{"formula": "monoclinic Ca3Mo2O7", "sg": "Cc", "xc": "r²SCAN+U", "rigidity modulus [GPa]": 68, "modulus of elasticity in tension [GPa]": 177}
{"formula": "CaY4Hg2Te2", "sg": "Cmce", "xc": "r²SCAN+rVV10", "rigidity modulus [GPa]": 37, "modulus of elasticity in tension [GPa]": 91}